DFT results

Within PBEsol with a finer k-mesh on r2SCAN+rVV10 geometries, a shorted capacitor of polar (Pca21) HfO2 (001) between Ti-ended TiN(111) electrodes (8 cation planes thick, rock-salt TiN strained to fit the film, abrupt single-domain model, polarization counted from cubic fluorite, with 1/2 F added for each outermost cation at its top interface, polarized toward the top interface) (remark: not checked against measurements; includes any change in the interface's reconstruction) is found to have an energy change from the stoichiometric interface (relative to F2 at 0 K, uncorrected) of -4.69 eV per F added.